RuRh3 (P63/mmc) by r2SCAN -> D(E) averaged from about 0.2 eV below to about 0.2 eV above E_F 1.380 states/eV per atom
B2 FeV, -3% (001) biaxial strain by PBEsol (remark: doubtful) -> strain-induced change in total energy 12.84 meV per atom
InCoF6 (R-3) by PBEsol -> polycrystalline shear wave velocity 2.429 km/s, elastic Debye temperature θ_D 332.9 K
ordered Cd0.75Zn0.25Se (P-43m) by r2SCAN (remark: without LO-TO splitting) -> ω_max(Γ) 190 cm⁻¹
digallium pentatelluride (Ga2Te5) (I4/m), ε_[001] = +2.4%, uniaxial by PET-OMAD-S (machine-learned potential) -> average volume per atom 31 Å³ per atom
V2MoMn (F-43m) by r2SCAN (remark: without LO-TO splitting) -> ω_max(Γ) 310 cm⁻¹
MnCoSi4 (P4/mmm) by HSE06 -> D(E) averaged from about 0.2 eV below to about 0.2 eV above E_F 0.216 states/eV per atom, near-E_F spin polarization -55.04 %, elastic constant C11 148.8 GPa, elastic constant C12 280.9 GPa, elastic constant C13 104.1 GPa, elastic constant C33 446.7 GPa
BeZn3S4 (Amm2) by WC -> calculated lowest direct band-gap energy E_dir 2.503 eV